DFT results

crystal & symmetry & functional & result \\
\hline
BaIr2In8 & C2/m & r2SCAN meta-GGA & avg. Bader vol. (Ba) 28.0 Å3; avg. Bader vol. (Ir) 25.4 Å3; avg. Bader vol. (In) 24.8 Å3 \\
Cu₃CrS₄ & P-43m & r2SCAN meta-GGA & orbital-resolved DOS at E_F for Cu 3d (eV⁻¹ per Cu atom) 0.17; orbital-resolved DOS at E_F for Cr 3d (eV⁻¹ per Cr atom) 0.99; orbital-resolved DOS at E_F for S 3p (eV⁻¹ per S atom) 0.18 \\
PdPt₂Zn & Cmmm & r2SCAN meta-GGA & avg. Bader vol. (Pd) 13.9 Å3; avg. Bader vol. (Pt) 17.2 Å3; avg. Bader vol. (Zn) 10.3 Å3 \\
BaPd₄In₆ & I-42m & r2SCAN meta-GGA & hyperbolic window width 0.00 eV; average interband ε₂ between 800 and 2500 nm 30 \\
ZnIn₃AsTe₄ & P1 & HSE06 hybrid DFT & calculated minimum vertical gap between the valence and conduction bands 1.47 eV; calculated band gap with SOC 1.19 eV; calculated spin-orbit-corrected direct band-gap energy 1.19 eV \\
CsOH·3H₂O & P2₁/c & HSE06 hybrid DFT & calculated energy gap 6.51 eV \\
KPdF5 & C2/c & r2SCAN shifted to the HSE06 gap & n(0) 1.63; clamped-ion dielectric permittivity ε(∞) 2.65; real refractive index (589 nm) 1.68; optical birefringence (λ → ∞) 0.041; optical anisotropy Δn (589 nm) 0.080; V_d 15 \\
BaAg2AlF8 & P-1 & r2SCAN shifted to the HSE06 gap & RI at 589 nm (along c) 1.16; real part of the refractive index at 589 nm with the electric field 18° off the a axis 1.59; principal refractive index at 589 nm (24° from b) 1.66 \\